We ran RPBE on rescaled r2SCAN geometries on interstitial I in trinickel aluminide (space group #221) (another low site, I takes a site of Al and pushes that atom out, I next to 11 Ni, one Al atom moved from its own site to a site of Ni, host Ni displaced off the lattice sites, 0.32 Å from the nearest ideal Al site) (remark: not checked against measurements; run without spin, though r2SCAN would give the crystal moments; the lowest interstitial has a host atom off its site, which may take a high barrier to reach; the small cell strains the interstitial, raising its energy) and found that its relative energy (above r2SCAN's most stable site, which has I next to 12 Ni, one Al atom moved from its own site to a site of Ni, host Ni displaced off the lattice sites; without zero-point energy) is 0.01 eV.
When interstitial B in Ni2Al3 (space group #164) (secondary low-lying site, B bonded to 3 Ni and 4 Al, Al sublattice distorted off its ideal sites, 1.22 Å from the nearest unrelaxed Al site) is calculated with r2SCAN+rVV10 on rescaled r2SCAN geometries (remark: not checked against measurements; the lowest interstitial has a host atom off its site, which may take a high barrier to reach), the relative energy (above r2SCAN's most stable site, which has B next to 8 Al and 3 Ni, host Ni displaced off the lattice sites; without zero-point energy) is 0.16 eV.
When interstitial Br in IrAl (space group #221) (a further low-energy site, Br surrounded by 2 Al and 4 Ir, offset 1.57 Å from the closest undisplaced Al position) is calculated with DFT-r2SCAN (remark: not checked against measurements; the real crystal is probably full of vacancies, unlike this ideal one; the small cell strains the interstitial, raising its energy), the relative energy (above r2SCAN's most stable site, which has Br next to 2 Al and 4 Ir; without zero-point energy) is 0.00 eV.
We ran DFT-r2SCAN on interstitial S in titanium disilicide (space group #63) (a further low-energy site, S surrounded by 3 Si and 2 Ti, offset 1.36 Å from the closest undisplaced Si position) (remark: not checked against measurements) and found that its relative energy (above r2SCAN's most stable site, which has S next to 3 Si and 2 Ti; without zero-point energy) is 0.00 eV.
We ran DFT-r2SCAN on interstitial P in iridium monosilicide (space group #62) (other low-energy position, P in place of a host Si pushed off-site, P neighbors Ir ×6 and Si ×2, P offset 0.06 Å from the nearest regular Si lattice site) (remark: not checked against measurements; the lowest interstitial has a host atom off its site, which may take a high barrier to reach) and found that its relative energy (above r2SCAN's most stable site, which has P next to 6 Ir and 2 Si, host Si displaced off the lattice sites; without zero-point energy) is 0.13 eV.
When interstitial He in ditantalum nitride (space group #162) (a further low-energy site, He surrounded by 4 Ta and 1 N, offset 1.72 Å from the closest undisplaced Ta position) is calculated with RPBE on rescaled r2SCAN geometries (remark: not checked against measurements), the relative energy (above r2SCAN's most stable site, which has He next to 3 Ta and 3 N; without zero-point energy) is 0.04 eV.
When interstitial Cl in tungsten carbide (space group #187) (other low-energy position, Cl in place of a host C pushed off-site, Cl neighbors W ×6 and C ×9, Cl offset 0.05 Å from the nearest regular C lattice site) is calculated with PBEsol on rescaled r2SCAN geometries (remark: not checked against measurements; the small cell strains the interstitial, raising its energy), the relative energy (above r2SCAN's most stable site, which has Cl next to 6 W and 9 C, host C displaced off the lattice sites; without zero-point energy) is 0.17 eV.
When interstitial He in dititanium nitride (space group #136) (a further low-energy site, He surrounded by 4 Ti and 4 N, offset 1.93 Å from the closest undisplaced Ti position) is calculated with r2SCAN+rVV10 on rescaled r2SCAN geometries (remark: not checked against measurements), the relative energy (above r2SCAN's most stable site, which has He next to 4 Ti and 1 N; without zero-point energy) is 0.01 eV.